First-principles data

* SrSnTeO6 [P-31c]: r2SCAN + SOC energy separation of the spin-split valence bands 0.00 meV, valence-band spin-splitting constant 0.00 eV Å, magnitude of the conduction-band spin splitting 0.00 meV, CB spin-splitting coefficient α 0.00 eV Å
* monoclinic PbGdAgS$_3$ [C2/m, #12]: r2SCAN shifted to the HSE06 gap calculated absorption onset relative to the band gap 0.31 eV, E$_{onset}$ (direct absorption, α = 10/μm) 2.94 eV, 589 nm absorption coefficient due to k-conserving transitions 0.33 per μm, ideal solar cell efficiency for a 0.5 μm thick absorber with direct absorption only 15.2 %